Calculated properties

vdW-DF-cx run on Ca3CoC4 in C2/m, +1% biaxial strain in the (100) plane finished: DOS near E_F (about ±0.2 eV) = 0.306 states/eV per atom, energy relative to the unstrained structure = 0.763 meV atom⁻¹, mean in-plane stress (negative in compression) = 0.858 GPa
HSE06 hybrid DFT run on NiCo3 in Pm-3m, no. 221, at 3 gigapascals finished: calculated VBM–CBM gap = 0.00 eV
DFT (PBEsol) run on Al4ScSb3P2 in P1, no. 1 (remark: doubtful) finished: electron band mass = 0.55 m₀
r2SCAN meta-GGA run on YLaMg in I4mm, no. 107, [110]–[001] shear strain: +3.38% finished: DOS near E_F (about ±0.4 eV) = 1.150 states/eV per atom, energy relative to the unstrained structure = 3.784 meV atom⁻¹, shear stress τ = 1.159 GPa
AM05 run on SrCaPt2Ga2 in P-3m1 finished: average volume per atom = 21.7 A^3/atom
DFT (PBEsol) run on NbTiLa2Ge2 in P-4m2, no. 115, constrained to the Y2TiNbGe2 lattice finished: DOS near E_F (about ±0.2 eV) = 0.801 states/eV per atom
r2SCAN meta-GGA run on SrPtSi2 in R-3m finished: ΔH_f = -0.79 eV atom⁻¹
r2SCAN meta-GGA run on InBa3O in Pm-3m, no. 221 finished: DOS near E_F (about ±0.4 eV) = 0.758 states/eV per atom
DFT (PBEsol) run on Li3TaSSe3 in R3m finished: elastic constant C33 = 14.87 GPa, elastic constant C44 = 10.11 GPa, Poisson's ratio (Voigt–Reuss–Hill average) = 0.267, aggregate compressional wave velocity V_P = 2.313 km s⁻¹, transverse acoustic velocity v_T in polycrystalline form = 1.304 km s⁻¹, elastic Debye temperature θ_D = 140.2 K
DFT (PBEsol) run on Ag3ScAs2O8 in C2/m, no. 12 (remark: doubtful: two programs disagree under PBEsol) finished: transverse acoustic velocity v_T in polycrystalline form = 1.784 km s⁻¹, elastic Debye temperature θ_D = 255.3 K
DFT-LDA run on AlZn2Ta in P4/mmm, no. 123 finished: DOS near E_F (about ±0.2 eV) = 0.234 states/eV per atom
HSE06 hybrid DFT run on MgCa2Se3 in Immm, no. 71 finished: ΔH_f = -1.91 eV atom⁻¹
r2SCAN meta-GGA run on ZnAgPd2 in Fm-3m, no. 225 finished: average volume per atom = 15.1 A^3/atom
PBEsol+SOC run on PdCoB2 in Amm2, no. 38 finished: DOS near E_F (about ±0.2 eV) = 0.520 states/eV per atom
HSE12s run on In2Cu2AuPdZr2 in P-4m2, no. 115, constrained to the Zr2PdNiCu2In2 lattice finished: DOS near E_F (about ±0.2 eV) = 0.178 states/eV per atom
PET-OMat-S (machine-learned potential) run on NiRh3 in P-6m2, no. 187 (remark: not the ground state) finished: average volume per atom = 13.4 A^3/atom